First-principles data

[HSE06 on r²SCAN geometries] amorphous In-Ga oxide (In:Ga = 1:2), O atom (bonded to 1 In and 2 Ga; 3.55 Å from the defect) at interstitial H (charge -1; as H on metal; nearest metals Ga at 1.5 Å, In at 2.7 Å, Ga at 2.8 Å, Ga at 3.5 Å and Ga at 3.6 Å) (remark: such values missed their lab check; a learned potential made the glass; usually not the lowest form at this charge; includes a lasting rearrangement of the glass): ¹⁷O NMR quadrupolar coupling parameter C_Q = 5.15 MHz
[PBEsol on HSE06 geometries] HfZrO4 [Pc], La on Hf's site next to Y on Zr's site, polar orthorhombic phase, Hf and Zr in alternate (001) planes, charge -1, spin 1/2, about C1 symmetry, nucleus: Zr with 7 O at 2.04 to 2.22 Å, 3.19 Å from the atom with the most spin (remark: this charge is never the stable one; the defect's images may have set the spin's place): ⁹¹Zr quadrupole coupling constant CQ = 18.7 MHz, Voronoi atomic spin population ρ = -0.005 electrons
[optB88-vdW//rev-vdW-DF2] reaction Cu(hfac)(vtms)(g) + 3/2 (CH3)3CNH2(g) → Cu(s) + 1/2 Hhfac(g) + vtms(g) + 3/2 CH3C(CH2)CH3(g) + 3/2 HCN(g) + CO(g) + 3 HF(g), Hhfac: hexafluoroacetylacetone (enol), hfac: hexafluoroacetylacetonate, vtms: vinyltrimethylsilane, SiC5H12 (remark: this method missed its lab check, putting depositions too far uphill): ΔE_elec of reaction = 3.58 eV, reaction free energy at 200 °C with each gas at 1 bar = -1.55 eV, reaction free energy at 300 °C with each gas at 1 bar = -2.52 eV, reaction free energy at 400 °C with each gas at 1 bar = -3.48 eV
[r²SCAN ΔSCF] amorphous In-Ga-Zn oxide (In:Ga:Zn = 3:2:1), In atom (neighbours O at 2.04, 2.11, 2.23, 2.23 and 2.36 Å; H at 1.78 Å; nearest metal Ga at 3.09 Å; 1.78 Å from the defect) at interstitial H (charge -1; as H on metal; nearest metals In at 1.8 Å, In at 2.2 Å, Zn at 2.8 Å, In at 3.2 Å and Ga at 3.4 Å) (remark: not checked against measurements; a learned potential made the glass; usually not the lowest form at this charge; without the cell's charged background, about 0.2 eV higher per unit of positive charge): EB(In 3d) − ⟨EB(In 3d, defect-free film)⟩ = -0.79 eV
[optB88-vdW//rev-vdW-DF2] Si3H8* → SiH3SiH2* + SiH3* step on a mixed Co/Si-terminated CoSi(100) slab carrying 8.5 co-adsorbed Cl per nm², surface cell area 1.17 nm² (remark: the same calculation in rev-vdW-DF2 missed its lab check on clean surfaces' barriers; the surface itself rearranges; it may split as it lands; no saddle, and the path may rise further): Ea along the proposed path (from the adsorbed reactant) = 2.70 eV
[r²SCAN+rVV10] polar Pca2₁ phase of Hf0.5Zr0.5O2 with 6.25 cat.% Al and H on 3.12% of anion sites, zero stress, single Hf15Zr15Al2O62H2 SQS, lowest-energy unconstrained switching path found, 32 f.u. reversed: transition-state cell volume normalized per cation site = 33.24 Å^3, theoretical energy gap (at the transition state) = 4.42 eV
[HISS] alpha-quartz silicon dioxide [P3221, trigonal], carbon incorporated on the oxygen sublattice paired with phosphorus incorporated on the silicon sublattice, spin-polarized, total moment 1 μB at charge state 0 and 0 μB at charge state -1: ΔQ (0/-1) = 1.86 amu^½ Å, peak atomic displacement for the 0/-1 charge-state pair = 0.17 Å
[r²SCAN on r²SCAN+rVV10 geometries] bare, unpassivated (-111) surface of the monoclinic polymorph of ZrO2, surface Zr atom (bonded to 6 O, and to As of the adsorbate; 1.1 Å below the adsorbate-free surface's top heavy atom) beside intact adsorbed AsH3, areal coverage of 0.75 per square nanometer: Bader charge on Zr in the ground state = 2.61 e, final-state Bader charge of Zr, including the core-hole charge = 2.63 e
[r2SCAN meta-GGA] AlPt [P213, cubic], isolated 0.73 nm thick (100) slab, 6 at. layers, each face Al/Pt-term. and cut 0.92 Å above next Al/Pt layer, ordered Cl(ads) on top face, 4.2 at./nm², T = 300 K, I ∥ lower-conductance in-plane <100> (remark: not checked against measurements): G_ball/W (ΔEF = -0.2 eV) = 3.55 G₀/nm, G_ball/W (ΔEF = -0.1 eV) = 3.52 G₀/nm, G_ball/W (ΔEF = +0.1 eV) = 3.72 G₀/nm, G_ball/W (ΔEF = +0.2 eV) = 3.79 G₀/nm
[one-shot HSE06 on r²SCAN+rVV10 orbitals and geometries] unsupported AlN(100) film (NaCl structure, Fm-3m, 8 cation layers), 2×2 in-plane cell, uptake of 2 H2O per face per 32 Å² (remark: not checked against measurements; it may have no barrier to the lower form; only metastable): E − E(bulk P63mc wurtzite + free H2O) at 0 K = 247.5 meV per cation
[rev-vdW-DF2] AlHCl2* → AlHCl* + Cl* step on the (001) face of Al/Cu-terminated η2-CuAl, indexed with b < c < a: breaking Al-Cl bond distance at the TS = 3.31 Å, magnitude of the TS imaginary frequency with the slab atoms held fixed = 78 cm⁻¹, net Bader charge of the adsorbate at the transition state = -1.42 e, ZPE(TS) − ZPE(reactant state) = 0.00 eV
[r²SCAN ΔSCF on r²SCAN+rVV10 geometries] (0001) surface of β-Si3N4 with NH2 and NH coverages of 6.0 and 6.0 nm⁻², N atom (in C12H29N3Ta; bonded to C and Ta) of the adsorbed product of the step N-H* + Ta(NtBu)(NEt2)3 → N-Ta(NtBu)(NEt2)2* + HNEt2, areal coverage of 0.67 per square nanometer (remark: not checked against measurements; the product may have lower forms): core-level N 1s binding-energy shift (relative to N bonded to C and Ta in gaseous Ta(NtBu)(NEt2)3) = -0.78 eV, initial-state part of the N 1s shift (relative to N bonded to C and Ta in gaseous Ta(NtBu)(NEt2)3) = 0.01 eV, final-state (screening) part of the N 1s shift (relative to N bonded to C and Ta in gaseous Ta(NtBu)(NEt2)3) = -0.79 eV